Calculated properties

With DD-PBE0 on HSE06 geometries, we obtain for a complex of a H interstitial defect and Mg incorporated on the Al sublattice in theta-Al2O3 (charge +1, spin 1/2, on the Al site with 6 O at a mean 1.93 Å, about C1 symmetry, nucleus: H with 1 O at 0.98 Å, part of the defect, 3.67 Å from the atom with the most spin) (remark: HSE06, which gave the structure, may spread the hole too far) a ¹H isotropic hyperfine coupling constant of -0.02 MHz, an axial component b of the ¹H hyperfine tensor (with A∥ = a + 2b) of 1.35 MHz and a ∫(ρ↑ − ρ↓) dV over the atom's Voronoi cell of 0.000 electrons.
Calculations on a complex of a H interstitial defect and N incorporated on the O sublattice in o-HfO2 (Pca21) (charge +1, spin 1/2, on the O site with 3 Hf at a mean 2.10 Å, about C1 symmetry, nucleus: H with 1 N at 1.02 Å and 1 Hf at 2.56 Å, part of the defect, 1.02 Å from the atom with the most spin) with r2SCAN on HSE06 geometries (remark: this charge is never the stable one; the electron may be partly the host's own) yield a ¹H isotropic hyperfine coupling constant of -32.0 MHz, an axial component b of the ¹H hyperfine tensor (with A∥ = a + 2b) of 22.5 MHz and a ∫(ρ↑ − ρ↓) dV over the atom's Voronoi cell of 0.029 electrons.
Calculations on a complex of a H interstitial defect and Mg incorporated on the B sublattice in c-BN (charge +1, spin 1/2, about Cs symmetry, nucleus: H with 1 N at 1.00 Å, part of the defect, 3.92 Å from the atom with the most spin) with HSE06 (remark: probably depends on the cell's size) yield a ¹H isotropic hyperfine coupling constant of -0.98 MHz, an axial component b of the ¹H hyperfine tensor (with A∥ = a + 2b) of 0.72 MHz and a ∫(ρ↑ − ρ↓) dV over the atom's Voronoi cell of 0.000 electrons.
Calculations on Y on Hf's site next to interstitial H in HfSiO4 (I41/amd) (charge +1, spin 1/2, about C1 symmetry, nucleus: H with 1 O at 0.99 Å and 1 Y at 2.62 Å, part of the defect, 2.61 Å from the atom with the most spin) with PBEsol on HSE06 geometries yield a ¹H isotropic hyperfine coupling constant of 0.23 MHz, an axial component b of the ¹H hyperfine tensor (with A∥ = a + 2b) of 1.71 MHz and a ∫(ρ↑ − ρ↓) dV over the atom's Voronoi cell of 0.001 electrons.